First-principles data

[PBEsol] trigonal Mo3SnS7Te (P3m1, trigonal), uniaxially strained by -0.5% along [1-100]: DOS within ~0.4 eV of EF = 0.102 states/eV per atom